According to HSE06, a vanadium-for-Li substitution in LiNbO3-type lithium tantalate (remark: this charge state isn't settled) has a distance between V and its nearest neighbor O in the +1 charge state of 2.11 Å, a displacement of V from the lattice site in charge state +1 of 0.22 Å, a distance between V and its nearest neighbor O in the 0 charge state of 2.11 Å and a displacement of V from the lattice site in charge state 0 of 0.35 Å. According to HSE06, a Ru-for-Al substitution in alpha-aluminum oxide (charge 0, spin 1/2, about C3 symmetry, nucleus: O with 3 Al at 1.82 to 1.96 Å and 1 Ru at 2.01 Å, 2.01 Å from the atom with the most spin, mean of 3 alike) has a smallest-magnitude principal value of the ¹⁷O hyperfine tensor of 1.35 MHz, a ¹⁷O A-tensor eigenvalue of intermediate magnitude of 3.21 MHz, a principal component of A(¹⁷O) with the largest absolute value of -13.2 MHz and a core contribution to the ¹⁷O Fermi contact term of 2.57 MHz. According to rev-vdW-DF2, MoO₂Cl₂* → MoOCl₂* + O* on Cl-precovered, Si-terminated Mo₃Si(110) (7.4 Cl/nm²) (1.35 nm² surface supercell) (remark: this method missed its lab check on clean surfaces' barriers; the layer rearranges into a higher form than its reference, and a lower one may exist; any barrier to entering the layer is left out) has an apparent activation barrier, referenced to the gas-phase reactant of -0.62 eV. At the RPBE//r²SCAN+rVV10 level, the reaction Si-H* + SiH3(NiPr2) → Si-NiPr2* + SiH4 (ligand's swap with surface hydrogen) on (2×1) dimer reconstruction of silicon (100) bearing one chemisorbed hydrogen atom on each dimer atom (1.18 nm² surface cell) (remark: not checked against measurements) shows an energy of adsorption of the unreacted species (exothermic taken as negative) of 0.34 eV, an E(separated products) − E(separated reactants) of 1.39 eV, an energy of the separated products relative to the separated reactants for the best site identified of 0.58 eV, a reaction energy from isolated reactants to adsorbed products (before desorption) of 1.63 eV and a desorption energy of the gas-phase product of -0.23 eV. At the PBEsol level, interstitial Ti in alpha-quartz GeO2 in P3121 (in the lowest form on its migration path) (remark: a rival form or path lies close; not checked against measurements) shows a V_rel (q = +4, E_F = VBM) of -21.4 Å3 and a relaxation volume (charge state +4, electron reservoir at the CBM) of -1.5 Å3. At the DD-PBE0 on HSE06 geometries level, a Ga-for-Si substitution paired with a B-for-Si substitution in 4H-silicon carbide in P6₃mc, no. 186 (4H polytype, charge -1, spin 1/2, on the hexagonal site of Si and the hexagonal site of Si, about C1 symmetry, nucleus: Si with 4 C at 1.88 to 1.90 Å, 1.89 Å from the atom with the most spin) shows a ∫(ρ↑ − ρ↓) dV over the atom's Voronoi cell of 0.005 electrons. According to ωB97M-V/SMD//B3LYP-D4, the aqueous-phase oxidation of the silicon–germanium bond in Si(GeH₃)₃-GeH₃ (a model cluster for SiGe) using H₂O₂ as the oxidant along with HCl (concerted oxidation pathway, 3 extra explicit waters, 1 mol L⁻¹ pre-associated etchant) (remark: this method missed its lab check; probably too high, as this functional overestimates saddles with a long O-O bond; ωB97M-V's barriers for Ge and SiGe are far above those from measured etch rates) has a gas-phase electronic contribution to ΔG‡ at 25 °C of 81.9 kJ mol⁻¹, a continuum solvation contribution to the Gibbs energy of activation at 25 °C of 15.2 kJ mol⁻¹, a ZPE part of the Gibbs barrier (25 °C) of -1.2 kJ mol⁻¹, a thermal contribution to the activation enthalpy (excluding zero-point energy) at 25 °C of 1.4 kJ mol⁻¹ and a −TΔS contribution to ΔG‡ at 25 °C of 54.0 kJ mol⁻¹. At the PBEsol ΔSCF on r²SCAN+rVV10 geometries level, a C atom (in a molecule with no bond to the surface; bonded to N and 2 C) of intact adsorbed aniline on H/Ru(0001) (1 ML, fcc hollow) (areal coverage of 0.99 per square nanometer) (remark: not checked against measurements; a charge-transfer final state, so the main line may lie higher) shows a core-level C 1s binding-energy shift (relative to C bonded to N and 2 C in gaseous aniline, after adding the adsorbate-free surface's work function) of -1.08 eV. At the level of a mean-field microkinetic model on optB88-vdW//rev-vdW-DF2 (worse than guessing on published processes), the thermal ALD cycle for Ni₂Al₃ on the Al-terminated (101̄1) face of Ni₂Al₃ (first half-cycle Ni(C3H5)Cp, second half-cycle AlH(CH₃)₂) (doses: 10 Pa for 2 s then 100 Pa for 10 s, with 5 s purges) (remark: this model missed its lab check; growth from the precursor alone may be false; the model has no sink for the precursor's carbon, so any that stays limits growth; the cycles deposit an excess of the co-reactant's metal, with solid C favoured; the co-reactant alone keeps depositing its own metal) shows a net Al GPC at 200 °C of 50 atoms/nm², a net Ni GPC at 200 °C of 0.00 atoms/nm², a net Al GPC at 300 °C of 210 atoms/nm², a net Ni GPC at 300 °C of 0.00 atoms/nm², a net Al GPC at 400 °C of 2400 atoms/nm² and a net Ni GPC at 400 °C of 0.00 atoms/nm². According to HSE06-D3(BJ) on r²SCAN+rVV10 geometries, an antiparallel-oriented AlS-on-PtS₂ heterobilayer (GaSe-type AlS), AbC-BaaB (stacking notation starts at the bottom, capitals mark anions, common in-plane lattice imposed on the layers) (remark: not checked against measurements; sensitive to the layer spacing, which this method didn't relax) has an energy relative to AbC AccA stacking of 7.13 meV per unit cell. According to r²SCAN ΔSCF, La on Hf's site next to Sn on Hf's site in monoclinic HfO2 in P21/c (charge -1, atom: Sn with 6 O at 1.97 to 2.14 Å, part of the defect) (remark: such values missed their lab check, which had only other elements) has a ΔE_B(Sn 3d) relative to Sn_Hf (q = 0) of -0.29 eV, a Sn 3d BE shift due to initial-state effects, relative to the Sn-on-Hf defect at q = 0 of -0.33 eV and a final-state contribution to the Sn 3d core-level shift relative to Sn on the Hf site in charge state 0 of 0.04 eV. According to r²SCAN ΔSCF on r²SCAN+rVV10 geometries, an O atom (bonded to C, and to La of the surface; accepting an H bond from O) of intact adsorbed HCOOH on hydroxylated (0001) slab of hexagonal La₂O₃ (OH coverage: 10.0 nm⁻²) (areal coverage of 0.83 per square nanometer) (remark: not checked against measurements; one of several forms of this termination; the surface is metastable, as it has a lower form; at best metastable, as a reacted form is lower; a bond of the surface opens; a little less sure, as it converged slowly) has an O 1s XPS chemical shift referenced to the O atom bonded to C in the free HCOOH molecule of -4.42 eV and a final-state effect on the O 1s core-electron binding energy shift from O bonded to C in gaseous HCOOH of -2.05 eV. According to transition-state theory on r²SCAN+rVV10, the reaction Ge-S + H2 → Ge-H + H-S of one molecule with one Ge-S bond in glassy GeS₂ (at a typical Ge–S–Ge linkage of 106°, breaking bond 2.22 Å, target Ge bonded to 4 S, leaving S to 2 Ge) (remark: not checked against measurements; a learned potential made the glass; no tunnelling or back reaction) has a pre-exponential factor including the ZPE term at 900 °C (log10 of the value in s⁻¹) of 10.4. At the r2SCAN level, an O atom (bonded to 1 In and 2 Ga; 3.47 Å from the defect) at an O vacancy holding one H (charge -1; as H on metal; the missing O was bonded to 4 Ga; nearest metals Ga at 1.4 Å, Ga at 1.8 Å, Ga at 2.3 Å, Ga at 2.5 Å and Ga at 3.3 Å) in amorphous In-Ga oxide (In:Ga = 1:5) (remark: not checked against measurements; a learned potential made the glass; it may ionize in a larger cell; metals trap two of the electrons, and in HSE06 such forms are almost never as stable as charge +1; without the cell's charged background, about 0.2 eV higher per unit of positive charge; with the core hole its sign may differ) shows an O 1s XPS binding energy shift (initial-state approximation) referenced to the mean of all O sites in the defect-free film of -0.64 eV and an O 1s BE shift (initial state only, same atom, defective minus pristine) of -0.07 eV. According to harmonic transition-state theory on optB88-vdW//rev-vdW-DF2, the reaction SiI2OC(CH3)(CHC(CH3)(O))* → SiIOC(CH3)(CHC(CH3)(O))* + I* on Ni/Si-terminated NiSi(010) (axes b < a < c) (remark: the same calculation in rev-vdW-DF2 missed its lab check on barriers; the barrier may be too low, as DFT didn't follow the whole path) has a log10 of the forward rate constant in s⁻¹ at 200 °C of 10.5, a log10 of the forward rate constant in s⁻¹ at 300 °C of 10.8, a log10 of the forward rate constant in s⁻¹ at 400 °C of 11.1 and a 300 °C reverse rate constant per site at unit coverages, log10(k/s⁻¹) of 5.2. According to transition-state theory on HSE06-D3(BJ)//r²SCAN+rVV10 with a ωB97M-V cluster correction, the etch step (*C)2(*CH)CH + H2O(g) → (*C)(*CH)CH(OH) + *CH (H2O breaking the C-C back bond) on C(100)-(2×1) diamond surface bearing two H per surface dimer, one on each atom (1.01 nm² supercell) (remark: r2SCAN+rVV10 missed its lab check on barriers) has a decadic logarithm of the barrier-crossing frequency per vacant site in s⁻¹ from the gas at 1 Torr and 25 °C of -90.1, a decadic logarithm of the barrier-crossing frequency per vacant site in s⁻¹ from the gas at 1 Torr and 250 °C of -50.1, a decadic logarithm of the barrier-crossing frequency per vacant site in s⁻¹ from the gas at 1 Torr and 600 °C of -28.6 and a log10 of the rate constant in s⁻¹ for passage from the adsorbed state through the TS at 25 °C of -83.8.